K₂TaSbO₆ in No. 225, F dopant on an O site, on 1 of 24 sublattice sites by r²SCAN+D3(BJ) → substitutional energy 0.67 eV
K3Na2Cl5 in Immm, (100) surface, 8.3 Å film by DFT-LDA → VBM depth below vacuum 5.72 eV
ZnSiAsSb, (112̄0)-oriented film, approximately 8 Å thick, indexed in the ordered unit cell, with Bi on the outermost As sites by GGA-PBEsol → EA 4.30 eV
InAlAsP in No. 156, neutral P on the Al site, 36-atom supercell, referenced to the pure elements by DFT-LDA (remark: doubtful: it includes the strain energy of another functional's geometry) → E_f 2.59 eV
intermetallic Zr₅CuPb₃ in No. 193, Au dopant on a Cu site, on 1 of 4 sublattice sites by GGA-PBE → average DOS within approximately ±0.4 eV of the Fermi level 0.791 states/eV per atom
Hf₃ZrS₈ (hafnium zirconium sulfide) in No. 164, neutral H at an interstitial site, supercell of 36 atoms by rVV10 (remark: doubtful) → net spin magnetic moment per cell 0.355 μ_B, maximum atom-resolved spin moment 0.039 μ_B
HfZrO₄ (hafnium zirconium oxide) in No. 59, (010) surface, d_slab = 5.4 Å by PBE0@PBE → calculated E_gap 5.04 eV
ThPd₂H₂ (thorium palladium hydride) in No. 191 by GGA-PBEsol → atomic volume 13.2 Å³/atom
SnSiO₄ in No. 30 by r²SCAN (remark: doubtful: the cell and its end members may not have kept one structure) → enthalpy of mixing ΔH_mix from the Pbcn end members SnO₂ and SiO₂ 103.0 meV per atom
intermetallic Hf₅GaSn₃ in No. 193, Sc dopant on a Hf site (8-fold site), on 1 of 20 sublattice sites by r²SCAN+SOC (remark: doubtful: it includes the strain energy of another functional's geometry) → substitutional energy -0.16 eV
A-type Lu₂O₃ in No. 164, (0001) surface, d_slab = 11.5 Å by GGA-PBE → EA 2.75 eV; vs experimental value: Lu2O3 (Ia-3): electron affinity = 2 eV
TiAsCl in No. 156, free-standing 2D crystal, 1L by r²SCAN+rVV10 → enthalpy of formation -1.06 eV atom⁻¹
InSb (indium antimonide) by GGA-PBEsol → enthalpy of formation -0.08 eV atom⁻¹; vs experimental value: formation enthalpy = -0.158 eV/atom (cubic, 298 K)
Bi₂Sb₂Se₃Te₃ in No. 8, free-standing 2D crystal, 2-layer stack by PBE+D3(BJ) (remark: doubtful) → EA 5.15 eV
InGaSSe in No. 156, free-standing 2D crystal, 4-layer stack by PBE+D3(BJ) (remark: doubtful) → EA 4.79 eV
intermetallic Co₂Ni₃Cu in No. 8 by EAM (force field) → bulk modulus B0 163 GPa
tetragonal MoGe₂ by rSCAN → average DOS within approximately ±0.2 eV of the Fermi level 0.168 states/eV per atom, average Fermi velocity 4.156 10⁵ m/s
SrCu₂O₃ (strontium copper oxide) in No. 59 by r²SCAN → average DOS within approximately ±0.4 eV of the Fermi level 0.291 states/eV per atom
HfWCN in No. 156, neutral N vacancy, 36-atom supercell, referenced to the pure elements by PET-OMat-S (machine-learned potential) → E_f 4.03 eV
TiFeSb (titanium iron antimonide), (110)-oriented film, ~8 Å thick, outermost Ti replaced by Sc by DFT-LDA (remark: doubtful) → work function 3.98 eV
Cu2AlN2I in I-4m2, (100) surface, 7.6 Å film by GGA-PBE → E_surf 0.02 J/m^2
TiZrCN in No. 123 by DFT-LDA → average DOS within approximately ±0.2 eV of the Fermi level 0.333 states/eV per atom, average Fermi velocity 6.052 10⁵ m/s
CaCl2 in Fm-3m, neutral Cl vacancy, 24-atom cell by LAK → calculated largest gap near EF 4.263 eV, calculated ε(lowest unoccupied) − ε(highest occupied) 0.813 eV; vs experimental value: undoped CaCl2 (Pnnm): band gap = 10.5 eV (single crystal, XPS and quantum yield)
FeB-type YPt in No. 62, (010) surface, d_slab = 4.5 Å by GGA-PBEsol → mean nearest-neighbour (NN) spacing 2.746 Å, slab thickness between the outermost nuclei 2.096 Å, closest atom–atom distance 2.746 Å
GeSiN₂O in No. 4, (100) surface, d_slab = 9.6 Å by PBE+D3(BJ) → calculated minimum direct energy gap 3.004 eV
Ge3C in R3m, neutral Ge vacancy (next to 1 C), 28-atom cell, Ge-rich by GGA-PBE → E_f -0.03 eV
SnW3S4Se4 in P-6m2 by HSE → calculated E_gap 0.00 eV
intermetallic RhAl₃ in No. 221, (111) surface, d_slab = 11.1 Å by GGA-PBE (remark: doubtful: it includes the strain energy of another functional's geometry) → E_surf 0.61 J/m^2
KNa2Nb3S9 in P3m1 by GGA-PBE → enthalpy of formation -0.90 eV atom⁻¹
intermetallic Ru₂GaAl in No. 123 by WC → average DOS within approximately ±0.2 eV of the Fermi level 0.848 states/eV per atom, average Fermi velocity 4.569 10⁵ m/s
layered hexagonal AlN, (101̄0) surface, d_slab = 14.3 Å by HSE06@PBE → VBM depth below vacuum 5.40 eV; vs experimental value: AlN (P63mc): ionisation energy = 9.5 eV (air-exposed epitaxial film, unchanged after sputter and anneal, synchrotron ARUPS)
intermetallic BaSrBi in No. 44 by GGA-PBEsol (remark: without LO-TO splitting) → highest Γ-point phonon frequency 110 cm⁻¹